Computed values

formula	system	method	remark	r(O–O) [angstrom]	highest local vibrational mode frequency of the defect (harmonic, frozen host) [cm^-1]	mean q_Bader of that O [e]
self-trapped holes (a peroxide at charge +2) in amorphous In-Ga-Zn oxide (In:Ga:Zn = 5:1:3)	charge +2, as a peroxide ion, with O bonded to In at 2.13 Å, In at 2.35 Å, In at 2.49 Å, In at 2.59 Å, and O bonded to In at 2.21 Å, In at 2.29 Å, In at 2.34 Å	DFT (r2SCAN)	a learned potential made the glass; the holes would rather be in the valence band	1.483	892	-0.72